When Ag<sub>2</sub>ZnSiSSe<sub>3</sub> (Cm, monoclinic) (-2.4% (100) biaxial strain) is calculated with hybrid DFT (HSE06), the average volume per atom is 22.9 Å³ per atom.
We ran DFT (r2SCAN) on LaRu<sub>2</sub>Ge<sub>2</sub> (I4/mmm, tetragonal) (at the lattice parameters of LaCo<sub>2</sub>Ge<sub>2</sub>) and found that its lowest optical-branch frequency at the BZ center (negative for an imaginary mode) is 125.7 cm^-1.
We ran r2SCAN+SOC on HfZr<sub>5</sub>Rh<sub>4</sub>Cu<sub>2</sub> (I4mm, tetragonal) and found that its theoretical bandgap is 0.00 eV.
When Li<sub>2</sub>NaTaS<sub>4</sub> (P-42m, tetragonal) (+1.5% (001) biaxial strain) is calculated with DFT (r2SCAN), the average volume per atom is 32.7 Å³ per atom.
We ran DFT (LDA) on LaCuC<sub>2</sub> (Amm2, orthorhombic) (remark: doubtful: it includes the strain energy of another functional's geometry) and found that its formation energy per atom is 0.01 eV atom⁻¹.
When LiInSSe (I2<sub>1</sub>2<sub>1</sub>2<sub>1</sub>, orthorhombic) (-3% [100] uniaxial strain) is calculated with DFT (r2SCAN), the lowest optical-branch frequency at the BZ center (negative for an imaginary mode) is 75.26 cm^-1, the ε<sub>∞</sub> (isotropic average) is 5.055 and the directionally averaged long-wavelength refractive index is 2.248.
We ran optB88-vdW on Li2CdSnBr6 (R3) and found that its average volume per atom is 28.0 Å³ per atom.
When Ta<sub>2</sub>MoC<sub>2</sub>Si (I4mm, tetragonal) is calculated with hybrid DFT (HSE06), the average volume per atom is 13.3 Å³ per atom.
We ran HSE06+BSE on potassium cyanamide (K<sub>2</sub>CN<sub>2</sub>) (C2/m, monoclinic) and found that its exciton binding energy (lowest direct state) is 1.118 eV and its n<sub>BSE</sub>(589 nm) is 1.827.
We ran PET-MAD-S 1.6+D3(BJ) (machine-learned potential) on Sr<sub>2</sub>MgP<sub>2</sub> (Cmc2<sub>1</sub>, orthorhombic) and found that its compression modulus is 47 GPa.
When Cu2ScAlS3Se (P1) is calculated with PET-MAD-S 1.6 (machine-learned potential), the G<sub>Hill</sub> is 20.48 GPa, the modulus of elasticity (Hill average) is 56.24 GPa, the Hill-averaged Poisson ratio is 0.373, the polycrystalline longitudinal sound velocity is 5.140 km/s, the S-wave velocity of the polycrystalline material is 2.313 km/s and the Debye temperature from elastic constants is 284.8 K.
We ran DFT (r2SCAN) on MgCd<sub>2</sub>Zn<sub>2</sub>Te<sub>5</sub> (I-4m2, tetragonal) and found that its average volume per atom is 32.2 Å³ per atom.
We ran DFT-PBEsol on cesium azide (CsN<sub>3</sub>) (R-3m, rhombohedral) and found that its lowest optical-branch frequency at the BZ center (negative for an imaginary mode) is 98.46 cm^-1, its ε<sub>∞</sub> (isotropic average) is 2.332, its directionally averaged long-wavelength refractive index is 1.527 and its birefringence (n<sub>e</sub> − n<sub>o</sub>) is 0.354.
When Ca3Al2Te6 (R3) is calculated with DFT (r2SCAN), the theoretical min. direct gap is 1.236 eV.
We ran DFT-PBEsol on TaMo8 (I4/mmm) and found that its average volume per atom is 15.6 Å³ per atom.
We ran r2SCAN+D3(BJ) on TiSn2S6 (P-31m) (remark: without LO-TO splitting) and found that its ω<sub>max</sub>(Γ) is 345 cm^-1.